Calculated properties

We ran harmonic transition-state theory on rev-vdW-DF2 on the reaction Zn(C2H5)* + MoO2F2* → Zn(C2H5)F* + MoO2F* on Mo(110) (remark: this method missed its lab check on barriers; only an estimate, as no saddle converged) and found that its log10 of the forward rate constant in s⁻¹ (200 °C, per site at unit coverages) is 8.1, its log10 of the forward rate constant in s⁻¹ (300 °C, per site at unit coverages) is 9.0, its log10 of the forward rate constant in s⁻¹ (400 °C, per site at unit coverages) is 9.6 and its log10 of the backward rate constant in s⁻¹ (300 °C, per site at unit coverages) is 10.5.
When the reaction CCCHCHCHCC* + O* → CCCHCCHCC* + OH* on Ru(10-15) is calculated with harmonic transition-state theory on optB88-vdW//rev-vdW-DF2 (remark: the same calculation in rev-vdW-DF2 missed its lab check on barriers), the log10 of the forward rate constant in s⁻¹ (200 °C, per site at unit coverages) is -2.3, the log10 of the forward rate constant in s⁻¹ (300 °C, per site at unit coverages) is 0.4, the log10 of the forward rate constant in s⁻¹ (400 °C, per site at unit coverages) is 2.4 and the log10 of the backward rate constant in s⁻¹ (300 °C, per site at unit coverages) is 3.3.